Computed values

Q: What does r2SCAN meta-GGA give for the 12 O atoms (those within 4 Å of the defect) at an O vacancy (charge +2; the missing O was bonded to 3 Ga; nearest metals Ga at 2.2 Å, Ga at 2.6 Å, Ga at 2.9 Å, Ga at 3.1 Å and Ga at 3.1 Å) in amorphous ternary oxide containing indium and gallium in a mole ratio of 1 to 5 (remark: not checked against measurements; a learned potential made the glass; without the cell's charged background, about 0.2 eV higher per unit of positive charge)?
A: The mean initial-state O 1s binding-energy shift (relative to the same atoms without the defect) is 0.32 eV.